Calculated properties

amorphous Si₂N₂O with 1.7 NH₂, 3.4 OH and 3.4 NH per nm², recoil ejection of O from the surface, O atom 2.79 Å below the topmost atom, with 2 O-Si bonds to the surface, 17.06 eV recoil along the outward surface normal, 1.18 nm² cell, 0 K, single trajectory; r²SCAN molecular dynamics (remark: a learned potential made the glass); force pulling the O back (at 43.6 fs): 0.61 eV/Å; force pulling the O back (at 52.6 fs): 0.30 eV/Å
Si₀.₅Ge₀.₅(100) (2×1), H-capped on every dimer atom, with 6.5 nm⁻² of extra O added, recoil ejection of O from the surface, O atom 1.21 Å below the topmost atom, with 2 O-Si bonds to the surface, 12.02 eV recoil along the outward surface normal, 1.22 nm² cell, 0 K, single trajectory; r²SCAN molecular dynamics; force pulling the O back (at 4.59 fs): 5.56 eV/Å; force pulling the O back (at 9.86 fs): 6.33 eV/Å; force pulling the O back (at 15.27 fs): 4.60 eV/Å; force pulling the O back (at 23.46 fs): 2.32 eV/Å; force pulling the O back (at 34.49 fs): 2.11 eV/Å; force pulling the O back (at 50.24 fs): 0.99 eV/Å